Computed values

tetragonal germania, arsenic dopant on a germanium site next to a germanium monovacancy, charge -2, spin 1/2, about C1 symmetry, nucleus: Ge with 6 O at 1.87 to 1.92 Å, 1.92 Å from the atom with the most spin | HSE06 | CQ(⁷³Ge): 13.7 MHz | asymmetry parameter η: 0.18 | Voronoi spin population of the atom: -0.008 electrons | net s-electron spin within the atom's projector augmented-wave sphere: -0.004 electrons | p contribution to the site's PAW-sphere spin magnetisation: -0.009 electrons | integrated d spin density inside the atomic PAW sphere: -0.001 electrons